DFT results

manganese thiophosphate (MnPS3) (space group C2/m) / DFT-r2SCAN (remark: not the ground state) / net magnetic moment μ 1.00 μ_B/atom